First-principles data

1. clean (-111)-oriented monoclinic ZrO2 surface, surface Zr atom (bonded to 6 O, and to O of the adsorbate; 1.3 Å below the adsorbate-free surface's top heavy atom) beside intact adsorbed H2O2, surface coverage 0.75 nm⁻²: HSE06 ΔSCF on r2SCAN+rVV10 geometries (remark: its lab check passed, but had no case like this; its calibration, in a metal, may not carry over; at best metastable, as a reacted form is lower; less sure for a transition metal in a compound) EB(Zr 3d5/2) (adsorbate-free surface E_vac = 0, calibrated to one experimental line) 186.80 eV